vanadium gallium germanide (V<sub>4</sub>GaGe) in P4/mmm, No. 123 by r2SCAN meta-GGA -> mean atomic volume 13.6 Å3/atom
Ta-Fe compound Ta<sub>5</sub>Fe in P4/mmm, No. 123 by GGA-PBEsol -> calculated band gap E<sub>g</sub> 0.00 eV
lanthanum nickel arsenide (LaNiAs<sub>2</sub>) in P4/nmm, No. 129, (100)-oriented surface, 7.9 Å film by BLYP (remark: doubtful: it includes the strain energy of another functional's geometry) -> surface energy γ 0.59 J/m^2
RbBS<sub>3</sub>(001) surface in P2<sub>1</sub>/c, No. 14, 5.6 Å film by HSE06 hybrid DFT -> electron affinity 2.05 eV